We ran scalar-relativistic PBE0 on the P + La system (two neutral atoms in free space) (lowest-energy state found, zero impact parameter, as a function of c.m. collision energy) (remark: not checked against measurements) and found that its distance of closest approach r0 at E = 1000 eV is 0.572 Å and its distance of closest approach r0 at E = 3000 eV is 0.3869 Å.